crystal  symmetry  case  lab value  method  remark  result
Al1 Cu2 In1 O4  P-3m1  -  -  PBE+D3  -  electron band mass 0.55 m_e
C1 In2 S1  P3m1  at a (0001) biaxial strain of +1%, indices referred to the ordered structure's axes  -  rSCAN  -  calculated HOMO-LUMO energy gap ΔEHL 0.000 eV
Al2 Ge2 Y1  P-3m1  gallium at the germanium position, 1 out of 12  -  GGA-PBEsol  -  substitution energy 0.07 eV
LuZrAu4  C2/m  -  -  r²SCAN  doubtful: it includes the strain energy of another functional's geometry  ΔHf -0.80 eV/atom
3R-MoSe2  -  two-dimensional structure, 4-layer slab  -  DFT-LDA  doubtful  electron affinity χ 4.23 eV
Ga1 O6 Sr2 Ta1(100)  I4/m  5.5 Å slab  -  GGA-PBEsol  -  VBM depth below vacuum 5.03 eV
N3 P1 Ti1  Amm2  -  -  GGA-PBE  -  compression modulus 175 GPa
Au1 Cl1  I4_1/amd  -  formation enthalpy -35.2 kJ/mol (298 K)  DFT-LDA  -  ΔHf -0.25 eV/atom
Mo1 N1(11-20)  P6_3/mmc  7.1 Å slab  Mo1 N1 (phase not stated): work function 5.33 eV (capacitor top electrode material)  r²SCAN  -  work function φ 4.23 eV
K1 O3 Ta1  Pm-3m  neutral potassium-site vacancy, 35-atom simulation cell  -  r²SCAN  -  total spin magnetic moment of the cell 1 μ_B; largest single-site spin moment (m_max) 0.054 μ_B
C1 Ge1 O1 S1 Si1  Cc  -  -  r2SCAN0  doubtful: it includes the strain energy of another functional's geometry  E_mix (ref. Ge2COS and Si2COS, both Cc) 5.965 meV per atom
ordered Ga0.5Al0.5N  R3m  -  -  GGA-PBE  -  a-axis lattice constant 3.164 angstrom; cell length c 15.50 angstrom